DFT results

AlB2-type MgB2 in P6/mmm was studied in GGA-PBE, where its density of states within about 0.4 eV of the Fermi energy equals 0.217 states/eV per atom.

Within GGA-PBE, Bi2Te3-type In2Te3 in R-3m is found to have a density of states within about 0.2 eV of the Fermi energy of 0.292 states/eV per atom.